DFT results

## VW (Fd-3m), 2 + 2 superlattice
r²SCAN results
phonon-limited resistivity at 300 K: 8.9 μΩ cm

## triclinic HgAgNaGeSSe3 (P1)
HSE results
volume: 26.8 Å³/atom

## Hf2Zr2S3Se5 (P3m1), +1.5% biaxial strain in the (0001) plane
rVV10 results
lowest optical phonon at the zone centre (negative if imaginary): 15.46 cm⁻¹

## TaNbGaB (Cm)
optB88-vdW results
calculated band gap: 0.00 eV